Calculations on K3CrO4 (I-42m) with r2SCAN+U yield a calculated least direct gap of 0.84 eV.
With r²SCAN, we obtain for Li4CuZnO4 (Pmm2) a calculated least direct gap of 1.62 eV.
Calculations on U2O2Cl5 (Cmcm) with r²SCAN yield a calculated least direct gap of 0.45 eV.
Calculations on Tl2CdSnTe4 (I-42m) with HSE yield a calculated least direct gap of 1.09 eV.